DFT results

At the LAK level, cubic cesium lead bromide (space group Pm-3m) (+3% [110] uniaxial strain) shows a computed electronic band gap of 2.33 eV.
According to TPSS, monoclinic ZnTl2I4 (space group P2_1) (remark: doubtful: it includes the strain energy of another functional's geometry) has an enthalpy of formation of -0.71 eV/atom.